[r2SCAN meta-GGA] NiSi2/BAs(110): energy per unit interface area = 1.28 J/m2
[r2SCAN meta-GGA] Zr5Ge3 on Ge(111): energy per unit interface area = 0.836 J/m2